First-principles data

| crystal | system | method | remark | result |
|---|---|---|---|---|
| N on O's site in a stack of amorphous Al2O3 between TiN(001) electrodes | interface 1, a-Al2O3 side, 8.1 Å from the electrode's surface plane, site bonded to 3 Al, 8.6×10¹³ /cm² | r²SCAN | one site in one model | charge state at the electrode's Fermi level -1 e; number of Bader electrons that the electrode gains from the defect -0.60; Bader charge of the N atom -2.41 e; length of the N atom's shortest bond, to Al 1.77 Å |
| CuCl2(001) | ligand transfer Cl* + H(Me2amd) → Me2amd* + HCl (Me2amd = N,N'-dimethylacetamidinate), which hands Me2amd to a top Cu atom (originally bonded to 4 Cl), 1.67 nm² cell | r2SCAN+rVV10 | not checked against measurements; a lower magnetic state may exist; a surface atom is also pulled from its site; its electronic state is in doubt | reaction energy (from the separated reactants to the adsorbed products, before desorption) 1.42 eV |
| the aqueous cleavage of the Si-N bond of Si(OPO(OH)2)(OH)2-NHSiH3 (a cluster model of nitride in phosphoric acid) by water (helped by H3PO4) | 3 further explicit waters, etchant at 1 mol/L, associative path | PBE0-D3(BJ)/SMD//B3LYP-D4 | this method missed its lab check; in ωB97M-V/SMD it lies below a neighboring minimum, so is no barrier from that side | Gibbs energy of the second transition state relative to the separated reactants (H transfer, 25 °C) -15.2 kJ/mol |
| p(2×2)-O/Ir(111) (0.25 ML, fcc hollow) | C atom (bonded to 2 H and C, and to Ir of the surface; one of 2 alike) of intact adsorbed C2H4, adsorption density 0.98 nm⁻² | PBEsol ΔSCF on r2SCAN+rVV10 geometries | - | core-level C 1s binding energy (from the Fermi level, calibrated to one measured line) 283.67 eV |
| gas-phase reaction La(OiPr)3 + H2O → La(OH)(OiPr)2 + iPrOH | - | transition-state theory on r2SCAN-D4//PBE0-D3(BJ) | not checked against measurements; the saddle lies below the separated products; the reactants first form a complex; the barrier from the reactants' complex may be much higher; at the collision or kT/h limit | log10 of the rate per molecule in s⁻¹ under 100 Pa of the co-reactant (400 °C) 6.9 |
| thermal Ru ALD (precursor: Ru(cymene)(chd), reactant: CH3OH, substrate: Ru(10-15)) | doses: 10 Pa for 2 s then 100 Pa for 10 s, with 5 s purges, chd: 1,3-cyclohexadiene, cymene: p-cymene | a mean-field microkinetic model on r2SCAN+rVV10//rev-vdW-DF2 (worse than guessing on published processes) | this model missed its lab check; every site acts as a step edge in the model; the precursor already loosens a ligand as it lands; the model has no sink for the precursor's carbon, so any that stays limits growth; no growth of Ru, with solid C favoured; that may be false, as this functional puts deposition too far uphill | net Ru growth per cycle (100 °C) 0.00 atoms/nm²; net Ru growth per cycle (200 °C) 0.00 atoms/nm²; net Ru growth per cycle (300 °C) 0.00 atoms/nm²; net Ru growth per cycle (400 °C) 0.00 atoms/nm² |
| nitrogen substituting for oxygen in amorphous gallium zinc oxide with Ga:Zn = 1:2 | O site, d(Ga–O) = 1.83, 1.85 Å and d(Zn–O) = 1.99 Å in the defect-free cell | HSE06 (relaxed in HSE06) | a learned potential made the glass; not checked against measurements, and a related check on crystals missed; one site in one model | transition level below conduction band (+1/0) 1.59 eV; transition level below conduction band (0/-1) 1.51 eV; transition level above valence band (+1/-1) 1.24 eV; transition level above valence band (+1/0) 1.20 eV; transition level above valence band (0/-1) 1.28 eV |
| an isolated pair of neutral Cu and Cs atoms | lowest electronic state found | scalar-relativistic r2SCAN | - | highest occupied orbital energy (0.3 Å apart) -3.66 eV; highest occupied orbital energy (0.35 Å apart) -5.32 eV; highest occupied orbital energy (0.45 Å apart) -3.02 eV; highest occupied orbital energy (0.5 Å apart) -3.37 eV; highest occupied orbital energy (0.6 Å apart) -2.73 eV; highest occupied orbital energy (0.7 Å apart) -2.05 eV |